vdW-DF-C09 predicts that the beta-MoSi$_2$ (0001) surface [#180] (8.8 Å film) (remark: doubtful: it includes the strain energy of another functional's geometry) has a specific surface energy of 2.6 J m⁻².
GGA-PBE gives the (010) surface of HfZrTiN3 [Imm2] (9.0 Å film) a specific surface energy of 1.4 J m⁻².
GGA-PBEsol gives the pyrite-type IrO$_2$ (110) surface (5.2 Å film) (remark: doubtful: the cells may differ in a second way, such as a distortion that only some of them made, so their differences needn't come from the stated change) a specific surface energy of 2.1 J m⁻².
GGA-PBEsol gives the (110) facet of Li$_2$ZnGe (lithium zinc germanide) [#216] (8.6 Å film) a specific surface energy of 0.7 J m⁻².
MACE-MPA-0 (machine-learned potential) predicts that the (100) surface of Cu3In2AlO6 [C2/m] (15.2 Å film) has a specific surface energy of 1.2 J m⁻².
MACE-MPA-0+D3(BJ) (machine-learned potential) gives the Al$_3$N$_2$P (100) surface [#44] (5.0 Å film) a specific surface energy of 1.8 J m⁻².
PBE+D3(BJ) gives the Bi$_2$O$_2$Te (101) surface [#139] (11.5 Å film) (remark: doubtful: it includes the strain energy of another functional's geometry) a specific surface energy of 0.7 J m⁻².
GGA-PBEsol predicts that the (11$\bar{2}$0) facet of TaWN$_2$ (tantalum tungsten nitride) [#156] (6.1 Å film) has a specific surface energy of 1.5 J m⁻².
GGA-PBEsol predicts that the (11$\bar{2}$0) facet of HfMoN$_2$ (hafnium molybdenum nitride) [#187] (7.3 Å film) has a specific surface energy of 2.4 J m⁻².
GGA-PBEsol gives the (100) facet of TiMo$_2$RuN$_2$ (titanium molybdenum ruthenium nitride) [#44] (8.3 Å film) a specific surface energy of 2.0 J m⁻².
r²SCAN predicts that the (11$\bar{2}$0) facet of LiMgH$_3$ (lithium magnesium hydride) [#161] (9.9 Å film) (remark: doubtful: it includes the strain energy of another functional's geometry) has a specific surface energy of 0.7 J m⁻².
GGA-PBEsol gives the (100) surface of Y2AlSi2 [Immm] (8.2 Å film) (remark: doubtful: it includes the strain energy of another functional's geometry) a specific surface energy of 1.6 J m⁻².
GGA-PBE predicts that the (100) facet of LaIrSi$_3$ (lanthanum iridium silicide) [#107] (4.3 Å film) has a specific surface energy of 1.3 J m⁻².
non-SCC DFTB (tight binding) predicts that the CSi$_2$ (110) surface [#74] (11.3 Å film) (remark: doubtful: the cell isn't fully relaxed) has a specific surface energy of 0.6 J m⁻².
EAM (force field) predicts that the intermetallic CuAl (110) surface [#123] (10.3 Å film) has a specific surface energy of 1.4 J m⁻².
r²SCAN predicts that the (100) facet of AlTaO$_4$ (aluminum tantalum oxide) [#12] (17.4 Å film) has a specific surface energy of 1.7 J m⁻².